Simulation summary

* CdCs<sub>2</sub>O<sub>7</sub>P<sub>2</sub> (Pnma, #62): HSE theoretical band gap 5.2 eV
* niobium rhenium oxide (NbReO<sub>6</sub>) (R3, #146): r2SCAN+rVV10 theoretical band gap 2.3 eV
* RhZnGa (Fdd2), (010) surface: PET-MAD, on a structure that it relaxed and DFT didn't adsorption energy of C by a learned potential, which relaxed the structure 2.86 eV, adsorption energy of CH3 by a learned potential, which relaxed the structure 0.57 eV, adsorption energy of C less that of CH3 by a learned potential, which relaxed the structure 2.29 eV
* BiO<sub>8</sub>P<sub>2</sub>Tl (I-4, #82): HSE theoretical least direct gap 3.39 eV